- Pb2OS (space group P-4m2): LDA (VWN) (remark: doubtful: the gap is so narrow that the bands may be crossed or inverted) calculated smallest direct gap 0.325 eV
- Ce1 Cs1 O2 (space group P4/mmm, #123), uniaxial [001] strain of +2%: LDA net magnetic moment 0.1 μB/atom